First-principles data

GaMn₂CrN in P4/mmm (ε_biax = -2% in the (001) plane) was studied in DFT-LDA, where its density of states N(E) averaged over approximately E_F ± 0.2 eV equals 0.947 states/eV per atom, its spin polarisation of the electronic states near the Fermi level equals 10.74 %, its largest on-site spin moment equals 0.865 μ_B, its energy difference ΔE with respect to the unstrained lattice equals 16.26 meV per atom and its mean in-plane stress (negative in compression) equals -13.44 GPa.